First-principles data

Compound & Space group & Functional & Result & measured \\
\hline
calcium zirconium borate (CaZr(BO$_3$)$_2$) & P6$_3$/m & r2SCAN & density 3.59 g/cm³; energy above competing phases 27 meV/atom; cohesive energy 6.87 eV/atom & - \\
Lu2H2TeSe & P3m1 & r2SCAN & net moment 0.0 μB/atom & - \\
Li$_2$ZnGe & P6$_3$/mmc & PBE & energy of formation -0.3 eV/atom & - \\
AuBa2N & #166 & HSE06 & calculated band gap 1.0 eV & - \\
PtRh$_2$O$_4$ & P2/m & r2SCAN & volume 12 Å³/atom & - \\
LuCoNi$_2$B$_2$ & P6/mmm & r2SCAN & net moment 0.0 μB/atom & - \\
permingeatite (Cu$_3$SbSe$_4$) & - & r²SCAN+rVV10 & energy of formation -0.2 eV/atom & formation enthalpy -178.6 kJ/mol (298 K, EMF) \\
CdGeSeBr$_2$ & Cmcm & r²SCAN+rVV10 & density 5.14 g/cm³; energy above competing phases 76 meV/atom; cohesive energy 2.86 eV/atom & - \\
MnTiO4 & P-421m & r²SCAN+U & energy of formation -2.5 eV/atom & - \\
Li$_2$V$_7$O$_9$ & C2/m & r2SCAN & energy of formation -2.4 eV/atom & - \\
YBiTe$_3$ & R$\bar{3}$m & r2SCAN & volume 36 Å³/atom & - \\
KB$_2$PO$_6$ & Fdd2 & r2SCAN & energy of formation -2.5 eV/atom & - \\